With r2SCAN meta-GGA, we obtain for the MoNb10(001) surface (space group C2/m) (18.5 Å film) a mean distance to the closest neighbouring atom of 2.741 Å, a slab thickness between the outermost nuclei of 17.39 Å and a closest atom–atom distance of 2.531 Å.